Simulation summary

Al (Fm-3m) (+1% uniaxial strain along [110], other dimensions held) was studied in MEAM (force field), where its E(ε) − E(0) equals 0.599 meV atom⁻¹ and its uniaxial normal stress (compression negative) equals 1.142 GPa.

Within SevenNet-l3i5 (machine-learned potential), potassium tetrabromopalladate (P4/mmm, No. 123) (+1% uniaxial strain along [001]) is found to have an E(ε) − E(0) of 0.187 meV atom⁻¹ and a uniaxial normal stress (compression negative) of 0.164 GPa.

CdCl2-type cadmium(II) bromide (+2.4% biaxial strain in the (0001) plane, other dimensions held) was studied in PET-OMat-S+D3(BJ) (machine-learned potential), where its E(ε) − E(0) equals 6.106 meV atom⁻¹ and its mean biaxial stress (tension positive) equals 1.337 GPa.

Within GFN1-xTB (tight binding), rock-salt lead(II) selenide (-1.6% biaxial strain in the (001) plane) is found to have an E(ε) − E(0) of 12.50 meV atom⁻¹ and a mean biaxial stress (tension positive) of -5.021 GPa.

Within PET-MAD-S 1.6 (machine-learned potential), rock-salt barium selenide (-1% biaxial strain in the (001) plane) is found to have an E(ε) − E(0) of 2.274 meV atom⁻¹ and a mean biaxial stress (tension positive) of -1.041 GPa.

Within modified Tersoff (force field), hexagonal diamond silicon (+1.5% biaxial strain in the (10-10) plane) is found to have an E(ε) − E(0) of 6.004 meV atom⁻¹ and a mean biaxial stress (tension positive) of 3.114 GPa.

SnSi5 (I-4m2, No. 119) (+1.5% biaxial strain in the (001) plane) was studied in GFN1-xTB (tight binding), where its E(ε) − E(0) equals 3.538 meV atom⁻¹ and its mean biaxial stress (tension positive) equals 1.602 GPa.

Within LDA, cadmium metaarsenate (P-31m, No. 162) (+0.75% uniaxial strain along [0001]) is found to have an E(ε) − E(0) of 0.289 meV atom⁻¹ and a uniaxial normal stress (compression negative) of 1.133 GPa.